When PdNi3SiGe3 (Pm, no. 6) (+3.6% uniaxial strain along [100], other dimensions held) is calculated with MACE-MPA-0 (machine-learned potential), the strain energy E_s is 10.64 meV/atom and the σ (uniaxial, tension positive) is 6.459 GPa. We ran PET-OMAD-S (machine-learned potential) on HfMoN2 (P-6m2, no. 187) (-4.5% biaxial strain in the (0001) plane) and found that its strain energy E_s is 98.33 meV/atom and its mean in-plane stress (negative in compression) is -31.72 GPa. When Sn2Ge2SeTe3 (Cm, no. 8) (+1.6% uniaxial strain along [001], other dimensions held) is calculated with PBE, the strain energy E_s is 0.999 meV/atom and the σ (uniaxial, tension positive) is 0.709 GPa. We ran LDA on ScInAl2N4 (I-4, no. 82) (+2% biaxial strain in the (001) plane) and found that its strain energy E_s is 5.088 meV/atom and its mean in-plane stress (negative in compression) is 3.240 GPa. When TiMoAl4 (Amm2, no. 38) (+2% biaxial strain in the (010) plane) is calculated with EAM (force field) (remark: doubtful: it relaxed to a cell whose proportions differ from the given one's by over 8%), the strain energy E_s is 1.945 meV/atom and the mean in-plane stress (negative in compression) is 0.835 GPa. We ran PBE on cubic WO3 (-0.5% biaxial strain in the (001) plane) and found that its strain energy E_s is 1.441 meV/atom and its mean in-plane stress (negative in compression) is -3.390 GPa. We ran SevenNet-l3i5 (machine-learned potential) on In2Ga2Al3P7 (I-4m2, no. 119) (-1% uniaxial strain along [001]) and found that its strain energy E_s is 0.505 meV/atom and its σ (uniaxial, tension positive) is -0.705 GPa. When TaNbAsP (Pmm2) (-0.8% uniaxial strain along [010]) is calculated with PET-OMAD-S (machine-learned potential), the strain energy E_s is 0.607 meV/atom and the σ (uniaxial, tension positive) is -1.448 GPa. When B11 TiAg (+1.6% biaxial strain in the (110) plane) is calculated with MACE-MPA-0 (machine-learned potential), the strain energy E_s is 2.044 meV/atom and the mean in-plane stress (negative in compression) is 1.072 GPa. When InGaN2 (P3m1, no. 156) (+1.5% biaxial strain in the (0001) plane) is calculated with MACE-MPA-0 (machine-learned potential), the strain energy E_s is 4.472 meV/atom and the mean in-plane stress (negative in compression) is 3.399 GPa. We ran PET-OMAD-S (machine-learned potential) on BaBPF10 (P-62m, no. 189) (+0.5% biaxial strain in the (0001) plane) and found that its strain energy E_s is 0.076 meV/atom and its mean in-plane stress (negative in compression) is 0.157 GPa. We ran SevenNet-l3i5 (machine-learned potential) on NiAl (R-3m, no. 166) (+3% biaxial strain in the (0001) plane) and found that its strain energy E_s is 15.92 meV/atom and its mean in-plane stress (negative in compression) is 6.096 GPa. We ran MACE-MPA-0 (machine-learned potential) on PdCo (R-3m, no. 166) (-1.5% biaxial strain in the (0001) plane) (remark: not the ground state) and found that its strain energy E_s is 7.627 meV/atom and its mean in-plane stress (negative in compression) is -6.319 GPa. When HfZrNb2N4 (Pmm2, no. 25) (+2% biaxial strain in the (001) plane, other dimensions held) is calculated with PET-OMat-S (machine-learned potential), the strain energy E_s is 17.70 meV/atom and the mean in-plane stress (negative in compression) is 11.75 GPa. When Na2LiSbO4 (P-6m2, no. 187) (+0.5% biaxial strain in the (0001) plane) is calculated with MACE-MPA-0 (machine-learned potential), the strain energy E_s is 0.345 meV/atom and the mean in-plane stress (negative in compression) is 0.806 GPa. When Ti2GeSi3 (C222, no. 21) (+0.75% uniaxial strain along [001]) is calculated with PBE, the strain energy E_s is 0.823 meV/atom and the σ (uniaxial, tension positive) is 2.519 GPa. We ran CHGNet 0.3.0+D3(BJ) (machine-learned potential) on Bi2Se3 (Pnma) (-2% biaxial strain in the (100) plane) and found that its strain energy E_s is 2.037 meV/atom and its mean in-plane stress (negative in compression) is -0.599 GPa. We ran vdW-DF-C09 on HgZnSSe (P3m1, no. 156) (+0.5% biaxial strain in the (11-20) plane) and found that its strain energy E_s is 0.285 meV/atom and its mean in-plane stress (negative in compression) is 0.393 GPa. When Cs2TiF6 (P-3m1, no. 164) (+1.5% biaxial strain in the (0001) plane) is calculated with PET-OMat-S+D3(BJ) (machine-learned potential), the strain energy E_s is 1.293 meV/atom and the mean in-plane stress (negative in compression) is 0.715 GPa. When Na2TaNbO6 (R3) (+1.5% uniaxial strain along [0001], other dimensions held) is calculated with SevenNet-l3i5 (machine-learned potential), the strain energy E_s is 1.531 meV/atom and the σ (uniaxial, tension positive) is 2.609 GPa. We ran PET-OMAD-S (machine-learned potential) on a two-dimensional structure of Sn2SeTe (+3% biaxial strain in its plane) and found that its strain energy E_s is 17.31 meV/atom and its mean in-plane stress (σ_xx + σ_yy)/2 (negative in compression) is 1.819 N/m. We ran GFN1-xTB (tight binding) on a two-dimensional structure of ZrS2 (+2% uniaxial strain along a shortest lattice vector) and found that its strain energy E_s is 2.344 meV/atom and its in-plane uniaxial stress (+ tensile, − compressive) is 0.900 N/m. When V6FeAu (Pm-3) (+3.6% shear strain between [110] and [001]) is calculated with MACE-MPA-0 (machine-learned potential), the strain energy E_s is 3.102 meV/atom and the stress in shear is 2.073 GPa. We ran PET-OMAD-S (machine-learned potential) on Ba4Ta2O9 (P6_3/m, no. 176) (+1.2% biaxial strain in the (0001) plane) and found that its strain energy E_s is 2.333 meV/atom and its mean in-plane stress (negative in compression) is 1.758 GPa.